DFT results

derived from HSE06, and from a hydrogen-like model (on r2SCAN+rVV10's band mass), and from the study of a defect (r2SCAN+rVV10, against HSE06's band edges) gives a copper-for-germanium substitution in GeMo₂Te₄Cl₂ in P3̄m1 an E_f(ionized Cu, EF = E_VBM) of -1.00 eV.